Computed values

We ran r²SCAN on tin interstitial migration in CW (P6̄m2) and found that its Q_B(Sn, TS) from Bader charge analysis is 0.45 e, its local magnetic moment on Sn in the transition state is 0 μB, its saddle-point relaxation volume is 26.1 Å3, its shortest Sn–C separation in the transition-state geometry is 2.01 angstrom and its shortest Sn–W separation in the transition-state geometry is 2.38 angstrom.

When Sn migration by the vacancy mechanism in MoP (P-6m2) (on P's site, paired with a vacancy of P) is calculated with r²SCAN, the Bader charge of Sn in the lowest-energy configuration is 0.06 e, the μ(Sn) in the lowest-energy state is 0 μB, the defect-induced volume change upon relaxation, lowest-energy state is 4.7 Å3, the d_min(Sn-Mo) in the lowest-energy configuration is 2.61 angstrom and the d_min(Sn-P) in the lowest-energy configuration is 3.13 angstrom.

We ran r²SCAN on a substitutional tin impurity at the carbon site in CNTi₂ (I4₁/amd) (an ordered alloy) and found that its net Bader charge of tin is -0.61 e, its local magnetic moment on Sn is 0 μB, its defect relaxation volume is 19.5 Å3, its closest Sn-Ti contact is 2.40 angstrom, its closest Sn-C contact is 3.05 angstrom and its closest Sn-N contact is 3.05 angstrom.